{"compound": "WS8Cl6", "space_group": "P-1", "method": "r2SCAN+rVV10 shifted to the HSE06 gap", "n at 589 nm along the indicatrix axis 9° from the crystallographic c axis": 2.31, "n(589 nm) for E ⊥ bc": 2.42, "refractive index along the b axis at 589 nm": 2.58}